## RhCl(PF3)2 adsorbed on H-precovered Rh(111) with 12.7 H atoms per nm², A = 1.57 nm²
rev-vdW-DF2 results
shortest bond from adsorbate Rh to surface Rh: 2.58 Å
shortest bond from adsorbate Cl to surface Rh: 2.40 Å
Rh-Cl bond length within the adsorbate: 2.48 Å
Rh-P bond length within the adsorbate: 2.19 Å
F-P bond length within the adsorbate: 1.58 Å